Computed values

Calculations on the niobium vanadium oxide Nb3VO8 in Pmmm (uniaxial strain ε = -0.8% along [100]) with GGA-PBEsol (remark: doubtful) yield a strain energy of 0.441 meV atom⁻¹ and a uniaxial normal stress (compression negative) of -1.690 GPa.